compound, system, method, remark, result
low-cristobalite SiO2(101) carrying 4.9 NH2 per 100 Å², "reaction N-H* + SiH2(NEt2)2 → N-SiH2(NEt2)* + HNEt2 (first ligand exchange), slab area 1.63 nm² per cell", r2SCAN+rVV10, "this method missed its lab check on barriers; the surface is metastable, as it has a lower form", "activation barrier (from the adsorbed state) 1.42 eV; transition-state energy (relative to the separated reactants) 0.49 eV; reverse barrier (from an intermediate) 1.44 eV; overall barrier (largest rise from any state to a later one, desorption included) 1.42 eV"
β-Si3N4(0001) with 6.0 F and 6.0 NH per nm², "ligand transfer F* + AlCl(CH3)2 → Cl* + AlF(CH3)2, which hands Cl to a top Si atom (originally bonded to 3 N and 1 F), 1.50 nm² cell", RPBE//r2SCAN+rVV10, r2SCAN+rVV10 missed its lab check on barriers; a higher saddle may lie on the way, "activation barrier (from the adsorbed state) 1.59 eV; transition-state energy (relative to the separated reactants) 1.66 eV; overall barrier (largest rise from any state to a later one, desorption included) 1.66 eV"
"Si(111), with one OH on each top Si atom", "etch step (*Si)3Si(OH) + HF(g) + HF(g) → (*Si)3SiF + HF(g) + H2O(g) (HF replacing OH, with a second HF as the proton's relay), 1.15 nm² cell", RPBE//r2SCAN+rVV10, r2SCAN+rVV10 missed its lab check on barriers; a higher saddle may lie on the way, "activation barrier (from the adsorbed state) 1.16 eV; transition-state energy (relative to the separated reactants) 0.34 eV; reverse barrier (from the adsorbed products) 1.39 eV; overall barrier (largest rise from any state to a later one, desorption included) 1.16 eV"
Cl-covered Ge(001)-2×1, "reaction PH3(g) + Cl* → PH2* + HCl(g) (exchange with a surface group; the two bonds swap partners) at a surface Ge atom, 2.56 nm² cell", ωB97M-V//r2SCAN+rVV10 with a CCSD(T) cluster correction, not checked against measurements, "activation barrier (from the adsorbed state) 0.63 eV; transition-state energy (relative to the separated reactants) 0.46 eV; reverse barrier (from the adsorbed products) 0.53 eV; overall barrier (largest rise from any state to a later one, desorption included) 0.63 eV"
bare α-Al2O3(1-102) slab, "etch step *Al + *OH + HCl(g) → *Al-Cl + H2O(g) (HCl turning OH into H2O; once the site has reacted with 1 HCl), supercell cross-section 1.22 nm²", r2SCAN+rVV10, not checked against measurements; a higher saddle may lie on the way; the saddle covers only a later part of the step, activation barrier (from the adsorbed state) 0.71 eV; transition-state energy (relative to the separated reactants) 0.09 eV
LiF(100), "ligand transfer F* + Al(C2H5)3 → C2H5* + AlF(C2H5)2, which hands C2H5 to a top Li atom (originally bonded to 5 F), 1.18 nm^2 surface supercell", r2SCAN+rVV10, this method missed its lab check on barriers; a higher saddle may lie on the way; a lower path may exist; the saddle covers only part of the step, "activation barrier (from the adsorbed state) 2.33 eV; transition-state energy (relative to the separated reactants) 1.09 eV; reverse barrier (from an intermediate) 1.40 eV; overall barrier (largest rise from any state to a later one, desorption included) 2.83 eV"
Cl-terminated Si0.5Ge0.5(100)-(2×1) surface with one Cl per dimer atom, "etch step (*Si)GeCl3 + Cl(g) → *Si• + GeCl4(g) (Cl• breaking the last Ge-Si back bond, from the Ge side; once the site has reacted with 2 Cl2), Ge site with initial d(Ge–Cl) = 2.17, 2.17, 2.17 Å and d(Ge–Si) = 2.52 Å, 1.22 nm² supercell", r2SCAN+rVV10, this method missed its lab check on barriers; includes the strain of a crowded layer; one random arrangement of the alloy; semilocal DFT tends to lower or remove radicals' barriers, "activation barrier (from the adsorbed state) 0.39 eV; overall barrier (largest rise from any state to a later one, desorption included) 0.39 eV"
"hydroxylated monoclinic HfO2(-111), with 2.3 terminal OH, 2.3 bridging OH and 2.3 H2O per nm²", "reaction O-H* + WF6 → O-WF5* + HF (first ligand exchange), 1.31 nm² cell", HSE06-D3(BJ)//r2SCAN+rVV10, r2SCAN+rVV10 missed its lab check on barriers; a higher saddle may lie on the way, activation barrier (from the adsorbed state) 1.06 eV; transition-state energy (relative to the separated reactants) -1.55 eV